- Si(100)-(2×1), with one H on each dimer atom, band of the twist of CH2 bonded to two C (mixed with the rock of CH3 bonded to C; one mode per cell) at the reacting site after the step Si-H* + Ru(EtCp)(dmpd) → Si-Ru(EtCp)* + Hdmpd (dmpd = 2,4-dimethylpentadienyl), 1.2 nm² cell: rev-vdW-DF2 (remark: the product may have lower forms) harmonic normal-mode frequency 1241 cm-1
- AlI3 on Al-terminated Al3Ta(110) with 15.1 F atoms per nm² preadsorbed, simulation cell of 1.4 nm² in the surface plane: optB88-vdW//rev-vdW-DF2 (remark: the same calculation in rev-vdW-DF2 missed its lab check on clean surfaces; the surface itself rearranges; the layer rearranges into a lower form than its reference; it may split as it lands; the layer has a lower arrangement that the search missed; the search may have missed a lower arrangement of the layer; may include a further rebuilding of the surface) E_ad (negative = bound) -0.80 eV
- amorphous ternary oxide containing gallium and zinc in a mole ratio of 1 to 2, Zn atom (bonded to 4 O; 3.86 Å from the defect) at an O vacancy holding one H (charge -1; as H on metal; the missing O was bonded to 2 Ga and 1 Zn; nearest metals Zn at 1.8 Å, Ga at 1.9 Å, Ga at 2.1 Å, Zn at 2.7 Å and Ga at 3.4 Å): HSE06 on r2SCAN geometries (remark: such values missed their lab check; a learned potential made the glass; metals trap two of the electrons, and in HSE06 such forms are almost never as stable as charge +1) C_Q (e²qQ/h) of ⁶⁷Zn 18.5 MHz
- amorphous ternary oxide containing gallium and zinc in a mole ratio of 5 to 1, O atom (neighbours Ga at 1.80 Å (which has 3 O), Ga at 1.82 Å (4 O); 3.53 Å from the defect) at an O vacancy holding one H (charge 0; as H on metal; the missing O was bonded to 3 Ga; nearest metals Ga at 1.8 Å, Ga at 1.9 Å, Ga at 2.5 Å, Ga at 3.0 Å and Zn at 3.0 Å): r²SCAN (remark: not checked against measurements; a learned potential made the glass; this form is never the stable one in HSE06) ¹⁷O a_iso -40.9 MHz, oxygen-17 principal hyperfine parameter A of smallest magnitude -11.7 MHz, intermediate-magnitude principal component of the oxygen-17 hyperfine interaction -12.5 MHz, largest-magnitude principal value of the ¹⁷O hyperfine tensor -98.4 MHz
- BP (space group F-43m) doped with Mg to 1.3×10²¹ cm⁻³ (3.12% substitution of B), periodically doped with neutral impurities, r2SCAN cell parameters from before doping, excluding SOC: TASK on r2SCAN geometries (remark: not checked against measurements) energy shift on doping of the lowest component of the split conduction band minimum 0.086 eV, unfolded spectral weight of the lowest component of the split conduction band minimum 81 %, shift of the second-lowest split CBM level upon doping 0.264 eV, Bloch spectral weight of the next-to-lowest level of the split CB edge 12 %
- monoclinic ZrO2 (P21/c, monoclinic), complex formed by chlorine incorporated on the oxygen sublattice and gallium incorporated on the zirconium sublattice, charge +1, spin 1/2, on the O site with 3 Zr at a mean 2.09 Å, about C1 symmetry, nucleus: Zr with 7 O at 2.06 to 2.37 Å, 2.11 Å from the atom with the most spin: HSE (remark: this charge is never the stable one; the isotropic part is numerically unsure by about 3 MHz; the isotropic part lacks core polarization) smallest-magnitude principal value of the ⁹¹Zr hyperfine tensor 9.16 MHz, intermediate-magnitude principal value of the ⁹¹Zr hyperfine tensor 9.94 MHz, largest-magnitude principal value of the ⁹¹Zr hyperfine tensor 11.1 MHz
- clean CoSi2(111) surface with Si–Co–Si trilayer termination, Br atom (bonded to Ti; one of 2 alike) of intact adsorbed TiBr4, areal coverage of 0.91 per square nanometer: r2SCAN+rVV10 (remark: partly dissociated, with a bond stretched by over 18%; at best metastable, as a reacted form is lower) bond length d(Br-Ti) 2.36 Å, height above the topmost non-hydrogen atom of the adsorbate-free surface 3.2 Å
- amorphous In-Ga-Zn-O (In:Ga:Zn = 1:4:1), O atom (bonded to 1 In and 2 Ga; 2.96 Å from the defect) (the higher in coupling of 2 such) at an O vacancy (charge +2; the missing O was bonded to 1 In, 2 Ga and 1 Zn; nearest metals In at 2.4 Å, Ga at 2.5 Å, Zn at 2.7 Å, Ga at 2.8 Å and Zn at 3.2 Å): LAK on r2SCAN geometries (remark: such values missed their lab check; a learned potential made the glass; includes a lasting rearrangement of the glass) ¹⁷O quadrupole coupling C_Q (eQV_zz/h) 5.90 MHz
- bare zinc-blende ZnS(110), C atom (bonded to 3 H and C) of intact adsorbed acetic acid, coverage 0.82 per nm²: PBEsol ΔSCF on r2SCAN+rVV10 geometries (remark: not checked against measurements) C 1s XPS chemical shift referenced to the C atom bonded to C and 3 H in the free AcOH molecule -0.50 eV
- TiN(111)/orthorhombic Hf0.5Zr0.5O2/TiN(111) stack with 5.6 additional O atoms per nm², O atom (bonded to 2 Hf at 2.05 to 2.30 Å and 2 Zr at 2.10 to 2.46 Å; 2.5 Å from the defect's centre; 4.1 Å into the orthorhombic Hf0.5Zr0.5O2 from the electrode's outer plane that the polarization points away from) at an O vacancy (4.0 Å into the orthorhombic Hf0.5Zr0.5O2 from the electrode's outer plane that the polarization points away from) in a stack: PBEsol ΔSCF on r2SCAN geometries (remark: atoms' shifts narrowly missed their lab check; one small model of the interface; the oxide has a head-to-head domain wall; the oxide's binding energies are probably too high) O 1s core-electron binding energy (CEBE) from the Fermi level, with one-line calibration to experiment 531.43 eV
- Mg substitution for Si at the (112)[1-10] symmetric tilt GB in C11b-type WSi2, substitutional at the most compressed Si site, one solute per 0.82 nm²: r²SCAN (remark: not checked against measurements) ΔE_seg from a substitutional site in bulk WSi2 (negative = attractive) 0.04 eV
- gaseous TeCl3, name: tellurium trichloride: binary-encounter-Bethe (BEB) theory on G0W0 levels//ωB97X-D3(BJ) (remark: not checked against measurements) total electron-impact ionization cross section at 10 eV 0.0604 Å², total electron-impact ionization cross section at 12 eV 0.522 Å², total electron-impact ionization cross section at 15 eV 2.76 Å², total electron-impact ionization cross section at 20 eV 6.69 Å², total electron-impact ionization cross section at 30 eV 11.6 Å², total electron-impact ionization cross section at 50 eV 15.1 Å²
- O_i near the a-SiO2/a-InGaZnO4 interface, 1.8 Å into the amorphous InGaZnO4 from interface 1, bonded to 1 In + 1 Si + 1 Zn at charge +2, bonded to 1 In + 1 Si + 1 Zn at charge -2: TASK (remark: one site in one model; the defect moves or rebonds away from this site; not converged with the cell's size; the same calculation in HSE06 missed its lab check) Fermi level above the amorphous InGaZnO4 VBM at which charge states +1 and 0 have equal formation energy 0.58 eV
- CH2NH2* → CH2* + NH2* on the Sc/Si-terminated ScSi(010) surface (lattice parameters c < a < b): RPBE//rev-vdW-DF2 energy barrier for the surface reaction from the adsorbed initial state 1.19 eV
- α-cristobalite SiO2(101) with 4.9 single silanols per nm², reaction O-SiH2I* + OH → O-SiHI* + H2O (hydrogen abstraction by a radical; following O-H* + SiH2I2 → O-SiH2I* + HI; the grafted Si is bonded to one O of the surface), 1.63 nm² cell: r2SCAN+rVV10 (remark: not checked against measurements) final-state energy with the by-product desorbed, referenced to the isolated reactants -1.30 eV, ΔE_rxn (separated reactants → separated products, best site found) -1.35 eV, ΔE (separated reactants → adsorbed products, before desorption) -1.86 eV, desorption energy of the gas-phase product 0.55 eV
- wurtzite Al0.67Sc0.33N with Ca on 8.33% of the cation sites and Ti on 8.33% of the cation sites, stress-free, one quasi-random Al24Sc16Ti4Ca4N48 cell: GGA-PBEsol (remark: the same calculation in r2SCAN+rVV10 missed its lab check) ordinary component of the high-frequency dielectric tensor, E ⊥ c 5.95, ε_∞ parallel to c 6.33
- pristine Ru(0001), band of the C-C stretch of CH bonded to two C and Ru (mixed with the skeletal bend at Ru bonded to two C and 9 Ru; bend of CH bonded to two C and Ru; the 3rd highest in wavenumber of 4 such; one mode per cell) at the reacting site after the step C5H5* → C5H4* + H* (earlier: Cp is adsorbed alone), lateral cell size 1.0 nm²: r2SCAN+rVV10 (remark: the product may have lower forms) average length of the stretching bonds 1.462 Å, longitudinal Cartesian force constant between the bonded atoms 21.5 eV/Å², participation of the named motion in the band 52 %
- I2 adsorbed on Si-terminated MnP-type RhSi(011) (axes b < a < c) precovered with 8.8 Cl per nm², simulation cell of 1.58 nm² in the surface plane: optB88-vdW//rev-vdW-DF2 (remark: the same calculation in rev-vdW-DF2 missed its lab check on clean surfaces) E_ad (negative = bound) -0.71 eV
- bare AlN(10-10), gain peak (mostly the symmetric C-H stretch of CH3 bonded to N) in the infrared difference spectrum (after less before, reacting groups only, field normal to the surface, 20 cm-1 line width) of the step Hf(NMe2)4 → Hf(NMe2)3* + NMe2*, 0.9 nm² cell: r2SCAN+rVV10 (remark: the product may have lower forms) harmonic normal-mode frequency 2916 cm-1
- aqueous HF plus HCl cleavage of the Si-O bond at Si(OH)2-O in the strained SiO2 ring model Si(OH)2O(SiH2O), 3 more waters included explicitly, 1 mol dm⁻³ etchant with its components already associated, proceeds associatively: ωB97M-V/SMD//B3LYP-D4 (remark: this method missed its lab check; no saddle was found, so a constrained structure stands in for it) ΔE(TS2, Si–O cleavage + H transfer) vs. separated reactants -84.3 kJ/mol
- short-circuited Mo(110)/Hf0.5Zr0.5O2(001)/Mo(110) capacitor with a polar Pca2_1 film, 8 cation planes thick, ordered alloy, bcc Mo strained to fit the film, abrupt single-domain model, polarization counted from cubic fluorite, with Mo in place of all the outermost cations and 1 O added for each outermost cation at its top interface, polarized toward the top interface: r2SCAN+rVV10 (remark: not checked against measurements) E_⊥ in the film (normal to the film plane, negative if opposing P) 4.1 MV/cm
- (0001)-oriented β-Si3N4 with 6.0 NH2 and 6.0 NH surface species per nm², band of the Hf-N stretch of NH2 bonded to Hf and N (mixed with the symmetric Hf-N stretch of NH2 bonded to Hf and Si; one mode per cell) at the reacting site after the step N-HfCl3* + N2H4 → N-HfCl2(NHNH2)* + HCl (earlier: HfCl4 binds at N-H and loses Cl as HCl), lateral cell size 1.5 nm²: r2SCAN+rVV10 (remark: not checked against measurements; the product may have lower forms; less sure, as it couples to atoms that were held) integrated IR absorption intensity per cell, polarised along the surface normal 2.3 km/mol
- GaF3(01-12) (6-fold coordinated site), reaction Ga(NMe2)2* + F* + Ga(NMe2)3(g) → Ga(NMe2)3* + GaF(NMe2)2(g) at a top Ga atom (originally bonded to 6 F), lateral cell area of 2.01 nm²: rev-vdW-DF2//r2SCAN+rVV10 (remark: not checked against measurements; a state may be metastable) reaction energy for uptake of the ligand -0.72 eV
- wet-etch step in which aqueous OH⁻ and N(CH3)4⁺ together break the Ge-Si bond of the SiGe model GeH(OH)2-SiH3, 3 more waters included explicitly, 1 mol dm⁻³ etchant with its components already associated, proceeds associatively: ωB97M-V/SMD//B3LYP-D4 (remark: this method missed its lab check) electronic energy of the reactant complex relative to the isolated reactants -61.9 kJ/mol, electronic energy of the first transition structure (Ge–O formation accompanied by 2 H transfers) measured from the reactants at infinite separation -30.4 kJ/mol, ΔE_elec of the first intermediate (adduct) vs. separated reactants -57.1 kJ/mol, TS2 electronic energy (Ge-Si bond breaks, vs. free reactants) 5.6 kJ/mol, electronic energy ΔE of intermediate 2 (after bond scission, with a new group bound to the centre) referenced to the free reactants -2.4 kJ/mol, ΔE_el of the H-transfer transition state TS3 vs. separated reactants 19.0 kJ/mol